DFT results

IrMnB$_{2}$ [#38]; r2SCAN; formation enthalpy: -0.26 eV per atom
GaTlNaKF$_{6}$ [#131]; r2SCAN; formation enthalpy: -2.85 eV per atom
Nb$_{3}$SnHgKS$_{6}$ [#173]; r²SCAN+rVV10; formation enthalpy: -1.07 eV per atom
Zr$_{2}$Sc$_{2}$KC$_{3}$Cl$_{2}$ [#166]; r²SCAN+rVV10; formation enthalpy: -1.40 eV per atom
BiGeSe$_{2}$I [#12]; r²SCAN+D4; formation enthalpy: -0.32 eV per atom
Hf$_{5}$Mg$_{3}$O$_{13}$ [#1]; r2SCAN; formation enthalpy: -3.49 eV per atom
Cu2Hg2Zn [I4/mmm]; r2SCAN; formation enthalpy: 0.09 eV per atom
HfLi$_{2}$GeO$_{5}$ [#129]; r²SCAN+rVV10; formation enthalpy: -2.66 eV per atom
Hg3ZnS4 [I-42m]; HSE06; formation enthalpy: -0.42 eV per atom
IrCa$_{9}$ [#164]; r2SCAN; formation enthalpy: -0.01 eV per atom
SnPt$_{5}$Hf [#123]; LDA; formation enthalpy: -0.82 eV per atom
Nb$_{3}$I$_{6}$F [#64]; r²SCAN+rVV10; formation enthalpy: -0.94 eV per atom
MgSiTe3 [No. 2]; PBEsol; formation enthalpy: -0.29 eV per atom
Sr$_{2}$KNClF [#156]; HSEsol; formation enthalpy: -1.97 eV per atom
ScLa$_{3}$O$_{6}$ [#14]; HSE06; formation enthalpy: -3.51 eV per atom
gersdorffite (nickel arsenide sulfide) [#198]; r2SCAN; formation enthalpy: -0.39 eV per atom
Mo2Ge3Si [P4mm]; r2SCAN; formation enthalpy: -0.17 eV per atom
ordered In$_{0.5}$Al$_{0.5}$Se [#15]; r²SCAN+rVV10; formation enthalpy: -0.79 eV per atom
Ba$_{4}$Mn$_{4}$SbO$_{28}$P$_{7}$ [#1]; r²SCAN+U; formation enthalpy: -2.69 eV per atom
fergusonite lutetium orthoniobate [#15]; HSE06; formation enthalpy: -3.25 eV per atom
Hf2Ti2C3 [C2/m]; r2SCAN; formation enthalpy: -0.91 eV per atom
Y5Rh2Te2 [Cmce]; r²SCAN+rVV10; formation enthalpy: -1.11 eV per atom
Li6Cu4MgZn4Si5S20 [I-4]; r2SCAN; formation enthalpy: -1.00 eV per atom
AgRuMn$_{2}$ [#123]; r2SCAN; formation enthalpy: -0.07 eV per atom
NiGeO$_{3}$ [#148]; r2SCAN; formation enthalpy: -1.57 eV per atom
MgSr$_{2}$H$_{2}$S$_{2}$ [#139]; HSE06; formation enthalpy: -1.40 eV per atom
NaSr4GaAs2Te3 [Cccm]; r²SCAN+rVV10; formation enthalpy: -1.47 eV per atom
In$_{2}$Pt$_{2}$YLi$_{3}$ [#115]; PBEsol; formation enthalpy: -0.65 eV per atom
Ir$_{24}$CuO$_{52}$ [#12]; r2SCAN; formation enthalpy: -0.87 eV per atom
HfMgLu$_{2}$Rb$_{4}$O$_{8}$ [#51]; r²SCAN+rVV10; formation enthalpy: -2.87 eV per atom
CuRb$_{2}$P [#63]; r²SCAN+rVV10; formation enthalpy: -0.40 eV per atom
Sc$_{3}$BiGe$_{6}$Te$_{12}$ [#2]; r2SCAN; formation enthalpy: -0.50 eV per atom